First-principles data

DFT-HSE06 predicts that SrPtAuZn (No. 160) has a N(E) within ~0.2 eV of E<sub>F</sub> of 0.281 states/eV per atom and a Fermi velocity averaged over the Fermi surface of 8.098 10⁵ m/s.

AM05 predicts that ScZr<sub>3</sub>Ga<sub>2</sub> (No. 115) has a N(E) within ~0.2 eV of E<sub>F</sub> of 0.857 states/eV per atom.

DFT-PBEsol predicts that VTiCN (No. 129) has a formation energy from the elements of -1.21 eV per atom.

DFT-r2SCAN gives WMoGe<sub>2</sub>Si<sub>2</sub> (No. 38) a room-temperature resistivity of 19.7 μΩ·cm.